First-principles data

| Compound | Case | Method | Remark | IE_v [eV] | First adiabatic ionization energy [eV] | EA (vertical) [eV] | Adiabatic electron affinity [eV] | Vertical detachment energy of the anion [eV] |
|---|---|---|---|---|---|---|---|---|
| gaseous AlPhCl | name: chloro(phenyl)aluminium | B2GP-PLYP-D3(BJ)//ωB97X-D3(BJ) | not checked against measurements | 7.66 | 6.76 | 1.24 | 1.70 | 2.11 |